Q: What does B2GP-PLYP-D3(BJ)//ωB97X-D3(BJ) give for the gas-phase dissociative electron attachment e⁻ + Si(SiMe3)Cl3 → Si(SiMe3)Cl2 + Cl⁻ (remark: not checked against measurements)?
A: The thermochemical threshold at 0 K is 1.05 eV.

Q: What does LAK on r2SCAN geometries give for a Zn atom (bonded to 4 O at 1.88 to 2.13 Å) in a-InGaZnO4 at a low density of 5.24 g/cm³ (non-defective cell, melt-quench realization 3) (remark: such values missed their lab check; a learned potential made the glass)?
A: The ⁶⁷Zn quadrupolar coupling constant C_Q is -25.1 MHz.